With DFT (r2SCAN), we obtain for Pb_{In} in InPd2Yb2 in #127 (1 of 6 replaced) a lattice constant a of 7.529 Å, a lattice constant c of 3.852 Å, a mean distance from the doped site to its 4 nearest neighbours of 3.043 Å and a change in volume per atom of 0.352 %.
Calculations on the (110) surface of Cs2TcBr6 in Fm-3m (3.7 Å film) with DFT (PBEsol) yield a surface energy of 0.13 J/m².